Simulation summary

A C atom occupying a Mg lattice site in B1 magnesia (C relaxes away from the ideal site, net defect charge +2, phonon scattering by carriers not included) was studied in r2SCAN + T-matrix and Boltzmann transport (remark: this method missed its lab check on dopants that give free carriers; the defect's scattering is probably a little low), where its defect concentration for a 10% reduction in lattice thermal conductivity at room temperature equals 1.8e+19 per cm³ and its defect concentration for a 50% reduction in lattice thermal conductivity at room temperature equals 2.5e+20 per cm³.